Simulation summary

Q: What does HSE06 hybrid DFT give for Cu_Zn in zinc oxide (ZnO) (charge 0, spin 1/2, about Cs symmetry, nucleus: Zn with 4 O at 1.97 Å, 3.23 Å from the atom with the most spin) (remark: its structure isn't quite that of the measured centre; the isotropic part lacks core polarization)?
A: The ⁶⁷Zn principal hyperfine coupling constant (smallest in magnitude) is 0.24 MHz, the principal component of A(⁶⁷Zn) with the second-largest absolute value is 0.51 MHz and the zinc-67 hyperfine interaction along the principal axis of strongest coupling is 1.26 MHz.